Within RPBE, AlGa₂InO₆ (Cm, #8) (remark: doubtful: it includes the strain energy of another functional's geometry) is found to have an alloy formation enthalpy from the Cm parent compounds Ga₃AlO₆ and In₃AlO₆ of -4.798 meV atom⁻¹. AlGaIn₂O₆ (Cm, #8) was studied in RPBE (remark: doubtful: it includes the strain energy of another functional's geometry), where its alloy formation enthalpy from the Cm parent compounds Ga₃AlO₆ and In₃AlO₆ equals 14.63 meV atom⁻¹.